DFT results

Task: estimate the DFT (r2SCAN) result for LiNiSiTc [F4̄3m].
Answer: E_f -0.29 eV/atom

Q: What does DFT (r2SCAN) give for BaLi₆Pd [Imm2]?
A: The E_f is -0.11 eV/atom.

Q: What does DFT (r2SCAN) give for SrAcPt2P2 [P21]?
A: The E_f is -1.32 eV/atom.

Q: What does rev-vdW-DF2 give for H₃Li₄ [R3m]?
A: The E_f is -0.36 eV/atom.

Q: What does optB86b-vdW give for Ca2BrF2 [P4mm]?
A: The E_f is -3.08 eV/atom.

Q: What does DFT (r2SCAN) give for Ge₃Hg₃O₁₇Si₅ [P1]?
A: The E_f is -2.19 eV/atom.

Task: estimate the DFT (r2SCAN) result for CSi₃V₂Zr₃ [P6₃/mcm].
Answer: E_f -0.86 eV/atom

Q: What does DFT (r2SCAN) give for Ca₂N₄WZn [I4̄]?
A: The E_f is -0.94 eV/atom.

Q: What does DFT (r2SCAN) give for Co₆Ge₆MgY₄ [Im3̄m]?
A: The E_f is -0.52 eV/atom.

Task: estimate the DFT (r2SCAN) result for TlInTe₂ (thallium indium telluride) [R3̄m].
Answer: E_f -0.41 eV/atom

Task: estimate the DFT-PBE result for Ga₂RuTh [Cmcm].
Answer: E_f -0.56 eV/atom

Q: What does DFT (r2SCAN) give for C₂O₂Tl [C2/m]?
A: The E_f is -0.63 eV/atom.

Task: estimate the DFT (r2SCAN) result for Co₂H₆Th [P6/mmm].
Answer: E_f -0.33 eV/atom

Q: What does r²SCAN+rVV10 give for NaCaBiSe3 [C2/m]?
A: The E_f is -1.34 eV/atom.

Task: estimate the DFT (r2SCAN) result for Os₂TcZr₃ [Cmcm].
Answer: E_f -0.17 eV/atom

Q: What does DFT (r2SCAN) give for AgTaO₃ (silver tantalate) [F4̄3m]?
A: The E_f is -2.18 eV/atom.

Task: estimate the DFT (r2SCAN) result for SmTaO₄ (samarium orthotantalate) [P2₁/c].
Answer: E_f -3.52 eV/atom

Q: What does DFT (r2SCAN) give for K₂LiNbO₄ [P2₁]?
A: The E_f is -2.45 eV/atom.

Task: estimate the DFT (LDA) result for Au₇Cd₆Ta₃ [P4/mmm].
Answer: E_f -0.17 eV/atom

Task: estimate the r²SCAN+rVV10 result for Ca2SnI6 [R-3].
Answer: E_f -1.41 eV/atom

Task: estimate the DFT (r2SCAN) result for Ca₃H₃N [Pm3̄m].
Answer: E_f -0.77 eV/atom

Task: estimate the DFT (r2SCAN) result for SrCdBi2 [I4/mmm].
Answer: E_f -0.58 eV/atom

Task: estimate the r²SCAN+rVV10 result for BF₂KO [P2₁/c].
Answer: E_f -3.03 eV/atom

When BaCN2 (phase not stated) is measured, the formation enthalpy is -63.6 kcal/mol, or -0.689 eV/atom (298 K).
Q: What does DFT (r2SCAN) give for BaCN2 [R-3m]?
A: The E_f is -0.93 eV/atom.